Q: What does r²SCAN give for Y3Pd12Al (P4/mmm, no. 123)?
A: The Im ε_inter at ħω = 3 eV is 20 and the Im ε_inter at ħω = 5 eV is 9.1.

Q: What does r²SCAN give for Sr (strontium) (R-3m, no. 166)?
A: The Im ε_inter at ħω = 0.5 eV is 34, the Im ε_inter at ħω = 0.75 eV is 36, the Im ε_inter at ħω = 1 eV is 21, the Im ε_inter at ħω = 1.25 eV is 19, the Im ε_inter at ħω = 1.5 eV is 15 and the Im ε_inter at ħω = 2 eV is 8.2.

Task: estimate the r²SCAN result for Y2AuO2 (I4/mmm, no. 139).
Answer: Im ε_inter at ħω = 3 eV 2.9 and Im ε_inter at ħω = 5 eV 6.1

Q: What does r²SCAN give for Pd7CuAs2 (I4/mmm, no. 139)?
A: The Im ε_inter at ħω = 3 eV is 12 and the Im ε_inter at ħω = 5 eV is 5.2.

Task: estimate the r²SCAN result for In10GaSn4 (I4/m, no. 87).
Answer: Im ε_inter at ħω = 0.5 eV 122, Im ε_inter at ħω = 0.75 eV 103, Im ε_inter at ħω = 1 eV 73, Im ε_inter at ħω = 1.25 eV 49, Im ε_inter at ħω = 1.5 eV 32 and Im ε_inter at ħω = 2 eV 19

Task: estimate the r²SCAN result for Zr2ZnIn (P4/mmm, no. 123).
Answer: Im ε_inter at ħω = 0.5 eV 53, Im ε_inter at ħω = 0.75 eV 43, Im ε_inter at ħω = 1 eV 37, Im ε_inter at ħω = 1.25 eV 25, Im ε_inter at ħω = 1.5 eV 19 and Im ε_inter at ħω = 2 eV 14

Task: estimate the r²SCAN result for Sc2HfAlN (P4/mmm, no. 123).
Answer: Im ε_inter at ħω = 0.5 eV 2.5, Im ε_inter at ħω = 0.75 eV 2.0, Im ε_inter at ħω = 1 eV 6.2, Im ε_inter at ħω = 1.25 eV 9.8, Im ε_inter at ħω = 1.5 eV 10 and Im ε_inter at ħω = 2 eV 22

Task: estimate the r²SCAN result for BaPdAuGa2 (P4/nmm, no. 129).
Answer: Im ε_inter at ħω = 0.5 eV 79, Im ε_inter at ħω = 0.75 eV 55, Im ε_inter at ħω = 1 eV 40, Im ε_inter at ħω = 1.25 eV 30, Im ε_inter at ħω = 1.5 eV 24 and Im ε_inter at ħω = 2 eV 13

Task: estimate the r²SCAN result for Sc4MgPdGa2 (R-3m, no. 166).
Answer: Im ε_inter at ħω = 3 eV 10 and Im ε_inter at ħω = 5 eV 10

Q: What does r²SCAN give for WMo6 (I4/mmm)?
A: The Im ε_inter at ħω = 3 eV is 25 and the Im ε_inter at ħω = 5 eV is 23.

Task: estimate the r²SCAN result for Nb2FeB2 (Immm).
Answer: Im ε_inter at ħω = 3 eV 17 and Im ε_inter at ħω = 5 eV 12

Q: What does r²SCAN give for NbV2Mo (P4/mmm)?
A: The Im ε_inter at ħω = 0.5 eV is 125, the Im ε_inter at ħω = 0.75 eV is 57, the Im ε_inter at ħω = 1 eV is 30, the Im ε_inter at ħω = 1.25 eV is 26, the Im ε_inter at ħω = 1.5 eV is 27 and the Im ε_inter at ħω = 2 eV is 29.

Q: What does r²SCAN give for Ca2Rh5B2Sb (P4/mbm)?
A: The Im ε_inter at ħω = 3 eV is 12 and the Im ε_inter at ħω = 5 eV is 9.9.

Q: What does r²SCAN give for LaPdAg (Pmma)?
A: The Im ε_inter at ħω = 3 eV is 10 and the Im ε_inter at ħω = 5 eV is 6.2.

Q: What does r²SCAN give for SrIrPdGaSn (P4/nmm, no. 129)?
A: The Im ε_inter at ħω = 3 eV is 8.1 and the Im ε_inter at ħω = 5 eV is 5.4.

Q: What does r²SCAN give for ScCu2Si3 (C2/m)?
A: The Im ε_inter at ħω = 0.5 eV is 47, the Im ε_inter at ħω = 0.75 eV is 44, the Im ε_inter at ħω = 1 eV is 32, the Im ε_inter at ħω = 1.25 eV is 29, the Im ε_inter at ħω = 1.5 eV is 26 and the Im ε_inter at ħω = 2 eV is 26.

Task: estimate the r²SCAN result for Ca3Ag3Au (R-3, no. 148).
Answer: Im ε_inter at ħω = 3 eV 3.5 and Im ε_inter at ħω = 5 eV 3.5

Q: What does r²SCAN give for Mg4Cu3Ag (P4/mmm, no. 123)?
A: The Im ε_inter at ħω = 3 eV is 4.2 and the Im ε_inter at ħω = 5 eV is 2.8.

Task: estimate the r²SCAN result for HfZrO (P3m1, no. 156).
Answer: Im ε_inter at ħω = 0.5 eV 16, Im ε_inter at ħω = 0.75 eV 15, Im ε_inter at ħω = 1 eV 18, Im ε_inter at ħω = 1.25 eV 17, Im ε_inter at ħω = 1.5 eV 18 and Im ε_inter at ħω = 2 eV 16

Q: What does r²SCAN give for Mg4Ru2GeSi (P-6m2)?
A: The Im ε_inter at ħω = 3 eV is 8.6 and the Im ε_inter at ħω = 5 eV is 7.8.

Q: What does r²SCAN give for Nb6Mn5Ru (Immm, no. 71)?
A: The Im ε_inter at ħω = 3 eV is 29 and the Im ε_inter at ħω = 5 eV is 19.

Task: estimate the r²SCAN result for MgRhSn (P4/nmm, no. 129).
Answer: Im ε_inter at ħω = 3 eV 7.4 and Im ε_inter at ħω = 5 eV 6.7

Q: What does r²SCAN give for Pd4BiAs (C2/c, no. 15)?
A: The Im ε_inter at ħω = 0.5 eV is 79, the Im ε_inter at ħω = 0.75 eV is 38, the Im ε_inter at ħω = 1 eV is 30, the Im ε_inter at ħω = 1.25 eV is 23, the Im ε_inter at ħω = 1.5 eV is 22 and the Im ε_inter at ħω = 2 eV is 18.

Task: estimate the r²SCAN+rVV10 result for SbSe (P-3m1).
Answer: Im ε_inter at ħω = 3 eV 24 and Im ε_inter at ħω = 5 eV 4.4

Q: What does r²SCAN give for YMg3Pd12 (P4/mmm, no. 123)?
A: The Im ε_inter at ħω = 3 eV is 12 and the Im ε_inter at ħω = 5 eV is 5.9.

Q: What does r²SCAN give for dhcp Gd (P63/mmc)?
A: The Im ε_inter at ħω = 3 eV is 11 and the Im ε_inter at ħω = 5 eV is 4.0.

Task: estimate the r²SCAN result for RhPt6Cu2 (P42/mnm).
Answer: Im ε_inter at ħω = 0.5 eV 163, Im ε_inter at ħω = 0.75 eV 129, Im ε_inter at ħω = 1 eV 111, Im ε_inter at ħω = 1.25 eV 66, Im ε_inter at ħω = 1.5 eV 44 and Im ε_inter at ħω = 2 eV 26

Q: What does r²SCAN give for PdPt2Ag4 (R-3m, no. 166)?
A: The Im ε_inter at ħω = 0.5 eV is 33, the Im ε_inter at ħω = 0.75 eV is 29, the Im ε_inter at ħω = 1 eV is 29, the Im ε_inter at ħω = 1.25 eV is 20, the Im ε_inter at ħω = 1.5 eV is 14 and the Im ε_inter at ħω = 2 eV is 14.

Task: estimate the r²SCAN result for AcPtH2 (R-3m).
Answer: Im ε_inter at ħω = 0.5 eV 9.6, Im ε_inter at ħω = 0.75 eV 12, Im ε_inter at ħω = 1 eV 11, Im ε_inter at ħω = 1.25 eV 10, Im ε_inter at ħω = 1.5 eV 8.3 and Im ε_inter at ħω = 2 eV 3.5

Q: What does r²SCAN give for YZr2Ga4 (I4/mmm)?
A: The Im ε_inter at ħω = 3 eV is 13 and the Im ε_inter at ħω = 5 eV is 10.

Task: estimate the r²SCAN result for Mg7Rh2In2 (Immm, no. 71).
Answer: Im ε_inter at ħω = 0.5 eV 59, Im ε_inter at ħω = 0.75 eV 54, Im ε_inter at ħω = 1 eV 40, Im ε_inter at ħω = 1.25 eV 26, Im ε_inter at ħω = 1.5 eV 20 and Im ε_inter at ħω = 2 eV 18

Task: estimate the r²SCAN result for Mn2NiN (P63/mmc).
Answer: Im ε_inter at ħω = 3 eV 14 and Im ε_inter at ħω = 5 eV 7.3